Ho3TlN (Pm-3m), (211) surface / r2SCAN meta-GGA / WF 2.94 eV
BaGaGe(11-28) surface (P6_3/mmc) / r²SCAN+rVV10 / WF 3.16 eV
Ti4AgIn(110) surface (P4/mmm) / r2SCAN meta-GGA / WF 3.97 eV
Y4Ga2O(011) surface (P2_1/m) / r2SCAN meta-GGA / WF 3.41 eV
ScIn2(010) surface (Cmmm) / r2SCAN meta-GGA / WF 3.86 eV
La2Pt4Ga3(150) surface (Cmce) / r2SCAN meta-GGA / WF 3.45 eV
Sc5Al3(13-2) surface (C2/m) / r2SCAN meta-GGA / WF 3.52 eV
beta-molybdenum monoboride(150) surface (Cmcm) / r²SCAN+rVV10 / WF 4.72 eV
Ti3MoGa2 (P-3m1), (0001) surface / DFT (PBEsol) / WF 3.60 eV
L12 YbIn3(221) surface / r2SCAN meta-GGA / WF 3.75 eV
MgZr5Ru6(101) surface (Immm) / r2SCAN meta-GGA / WF 3.69 eV
ScNi2Si2(112) surface (I4/mmm), no spin / r2SCAN meta-GGA / WF 4.61 eV
Sc4ZnAl3(10-10) surface (R-3m) / r2SCAN meta-GGA / WF 3.59 eV
dititanium carbide (Ti2C) (Fd-3m), (111) surface plane / r²SCAN+rVV10 / WF 4.68 eV
Y3CBi(100) surface (Cmmm) / r²SCAN+rVV10 / WF 3.04 eV
Sc3AsTe (P21/m), (001) surface / r²SCAN+rVV10 / WF 2.81 eV
SbTe2(20-21) surface (P-3m1) / r²SCAN+rVV10 / WF 4.79 eV
SrPd4Si2 (Cmmm), (110) surface / r2SCAN meta-GGA / WF 2.82 eV
BaZnPb(10-12) surface (P6_3/mmc) / r²SCAN+rVV10 / WF 3.42 eV
Zr3Al2N(210) surface (P4_132) / r2SCAN meta-GGA / WF 3.61 eV
Nb3W2Mo4(01-11) surface (P-3m1) / r2SCAN meta-GGA / WF 3.66 eV
MnCo2Al4(001) surface (I4/mmm) / r2SCAN meta-GGA / WF 3.32 eV
RuBe4(112) surface (Cmcm) / r2SCAN meta-GGA / WF 4.84 eV
TeSe4I(10-1) surface (C2/m) / r²SCAN+rVV10 / WF 5.08 eV